r2SCAN meta-GGA run on BaGa2MoS6 [P1] finished: enthalpy of formation = -1.23 eV/atom
r2SCAN meta-GGA run on Cs4CuSb3 [P21] finished: enthalpy of formation = -0.49 eV/atom
r2SCAN meta-GGA run on Ru2VSb [Fm-3m] finished: enthalpy of formation = -0.22 eV/atom
r2SCAN meta-GGA run on Ag2SiO5 [I41/a] finished: enthalpy of formation = -0.97 eV/atom
HSE06 hybrid DFT run on BeMnAlBO6 [P21/c] finished: maximum local magnetic moment = 2.51 μB, magnetization = 0.00 T, energetic preference for ferromagnetism over the lowest-lying alternative ordering = -2 meV per magnetic atom
r2SCAN meta-GGA run on CoSnSi2 [P21/c] finished: magnetic moment per atom = 0.00 μB per atom
r2SCAN+U run on vanadyl molybdate (VMoO5) [Cc] finished: theoretical density = 3.78 g/cm^3, formation energy with respect to competing phases = 44 meV/atom
r2SCAN+rVV10 run on Ti4Te5 [C2/c] (remark: the magnetic order is undecided) finished: magnetic moment per atom = 0.00 μB per atom
r2SCAN+rVV10 run on GeSb2Se5 [P21/c] finished: enthalpy of formation = -0.27 eV/atom
r2SCAN+rVV10 run on Ge3As2Se3 [P1] finished: enthalpy of formation = -0.20 eV/atom
r2SCAN meta-GGA run on FrK2As [P63cm] finished: computed electronic band gap = 0.15 eV
r2SCAN meta-GGA run on Fe2Ru4AlGe [R-3m] finished: theoretical density = 9.71 g/cm^3, formation energy with respect to competing phases = -7 meV/atom, cohesive energy = 5.57 eV/atom, density of states at the Fermi level = 0.73 per eV per atom
r2SCAN meta-GGA run on GaTaO2 [Pmma] finished: cell volume per atom = 14.9 A^3/atom
r2SCAN meta-GGA run on CrMoN2 [Pmn21] finished: bulk modulus B = 299 GPa
a learned potential, on a structure that the potential relaxed and DFT didn't run on Mn2PbAs2 [I4/mmm] finished: V_MLIP (MLIP-relaxed geometry, not DFT-relaxed) = 21.06 A^3/atom, MLFF formation energy E_form of the MLFF-optimised structure without DFT re-optimisation = -0.088 eV/atom, ML-potential decomposition energy (negative if stable, structure relaxed by the potential and not by DFT) = 195 meV/atom
r2SCAN meta-GGA run on alpha-BaCu2S2 finished: theoretical density = 5.67 g/cm^3, formation energy with respect to competing phases = 9 meV/atom, cohesive energy = 4.27 eV/atom
r2SCAN meta-GGA run on MgCoNi [Imma] finished: maximum local magnetic moment = 1.86 μB, magnetization = 0.61 T, unsigned degree of spin polarisation at E_F = 39 %, energetic preference for ferromagnetism over the lowest-lying alternative ordering = 25 meV per magnetic atom
r2SCAN meta-GGA run on Zr9C [P63/mmc] finished: theoretical density = 6.38 g/cm^3, formation energy with respect to competing phases = 28 meV/atom, cohesive energy = 6.08 eV/atom, density of states at the Fermi level = 0.68 per eV per atom
r2SCAN meta-GGA run on dibarium ferrite (Ba2Fe2O5) [Cmcm] finished: theoretical density = 4.63 g/cm^3, formation energy with respect to competing phases = 72 meV/atom, cohesive energy = 5.34 eV/atom
r2SCAN+rVV10 run on Sr2YAlO5 [C2/m] finished: enthalpy of formation = -3.44 eV/atom
r2SCAN+rVV10 run on germanium carbide (GeC) [C2/m] finished: theoretical density = 4.17 g/cm^3, formation energy with respect to competing phases = 84 meV/atom, cohesive energy = 5.80 eV/atom, density of states at the Fermi level = 0.02 per eV per atom
HSE06 hybrid DFT run on La5PtGa3P [Imm2] finished: computed electronic band gap = 0.00 eV
r2SCAN+rVV10 run on ZnIn2SnO6 [R3] finished: cell volume per atom = 11.9 A^3/atom
r2SCAN+rVV10 run on Cu2Sn2O5 [P1] finished: magnetic moment per atom = 0.04 μB per atom